Simulation summary

With HSE06-D3(BJ), we obtain for the band of the bend of OH bonded to Si (mixed with the Si-O stretch of OH bonded to Si; motion of the slab's own bonds; the higher in wavenumber of 2 such; 2 modes per cell) at the reacting site before the step O-SiMe3* + SiCl4 → O-SiCl3* + SiMe3Cl (earlier: SiMe3(NMe2) binds at O-H and loses NMe2 as HNMe2) on α-cristobalite SiO2(101) with 4.9 single silanols per nm² (1.6 nm² cell) (remark: not checked against measurements) an I$_{IR}$ per cell (E ⊥ surface) of 17 km/mol.
With DFT-PBEsol, we obtain for the band of the Ga-O stretch of OH bonded to Ga (one mode per cell) at the reacting site after the step O-H* + Si(OEt)4 → O-Si(OEt)3* + EtOH on amorphous InGaZnO4 with 6.9 OH per nm² (1.2 nm² cell) (remark: not checked against measurements; one small patch, and a learned potential made the glass; the product may have lower forms; rough, from few k-points) an integrated IR absorption intensity per cell, summed over both in-plane polarisations of 77 km/mol.
With DFT-PBEsol, we obtain for the band of the Si-B stretch of BH2 bonded to Ge and Si (one mode per cell) at the reacting site after the step BH3(g) → BH2* + H* (at the two atoms of one dimer (bare Si and bare Ge)) on (2×1) Si(001) with H termination everywhere else (2.4 nm² surface cell) (remark: not checked against measurements; other bonds also changed, which the equation doesn't show; the product may have lower forms) an I$_{IR}$ per cell (E ⊥ surface) of 1.6 km/mol.
With rev-vdW-DF2, we obtain for the band of the bend of NH bonded to two Si (the highest in wavenumber of 3 such; one mode per cell) at the reacting site before the step N-HfCl3* + NH3 → N-HfCl2(NH2)* + HCl (earlier: HfCl4 binds at N-H and loses Cl as HCl) on β-Si3N4(0001) with 6.0 NH2 and 6.0 NH per nm² (1.5 nm² cell) (remark: not checked against measurements) an I$_{IR}$ per cell (E ⊥ surface) of 7.0 km/mol.